Computed values

crystal; case; functional; remark; ²⁹Si a_iso [MHz]; axial component b of the ²⁹Si hyperfine tensor (A∥ = a + 2b) [MHz]
4H-SiC; complex formed by a F substitutional on C and a Si vacancy (F_C–V_Si), 4H polytype, charge +2, spin 3/2, on the hexagonal site of Si and the quasi-cubic site of C, about Cs symmetry, nucleus: Si with 4 C at 1.84 to 1.89 Å, 1.84 Å from the atom with the most spin, mean of 4 alike; HSE06 hybrid DFT; "a state with opposed spins is lower; not HSE06's ground state; the isotropic part lacks core polarization"; 11.0; 0.23